crystal  symmetry  system  functional  minimum surface energy among (010) terminations at the N-rich end of the chemical potential range [J/m^2]  WF of the (010) termination with the lowest surface energy at the N-rich chemical potential limit [eV]
orthorhombic Zr2ZnN  Cmcm  face: (0 1 0), rich: N  PBEsol  1.71  4.70